Calculated properties

formula, symmetry, system, functional, theoretical band gap [eV]
LuScAu₂O₆, P2/m, "(100) in-plane biaxial strain of +4.5%, no out-of-plane cell relaxation", HSE06, 1.4